DFT results

MACE-MPA-0 (machine-learned potential) gives Rb3Au3Sb2 in #166 a formation enthalpy of -0.5 eV/atom. DFT-PBEsol gives LiPtIn2 in #225 a formation enthalpy of -0.5 eV/atom. PET-OMat-S (machine-learned potential) predicts that TaNb3Se8 in P3m1 (remark: doubtful: it includes the strain energy of another functional's geometry) has a formation enthalpy of -0.8 eV/atom. LAK gives SrCaZr2O6 in #123 a formation enthalpy of -3.5 eV/atom.